Computed values

formula & space group & method & average DOS within approximately ±0.4 eV of the Fermi level [states/eV per atom] \\
\hline
In$_{3}$Ga$_{3}$As$_{4}$Bi$_{2}$ & P3m1 & TASK & 0.059 \\